Computed values

- indium niobium sulfide In2NbS2 in P6_3/mmc: r2SCAN, from the optical spectrum conduction-electron plasma energy 4.92 eV
- calcium lutetium hafnium nitride CaLu4Hf3N8 in R-3m: r2SCAN, from the optical spectrum conduction-electron plasma energy 5.00 eV